Simulation summary

formula, case, method, remark, strain-induced energy change ΔE from the zero-stress state [meV per formula unit], mean in-plane stress (positive for tension) [GPa]
RP Ca4Ti3O10, "P21/c film in (001) orientation, strained 0% along both in-plane directions", DFT (LDA), not checked against measurements; the Ruddlesden-Popper cell can't hold tilts that may lower it, 8.4, 0.0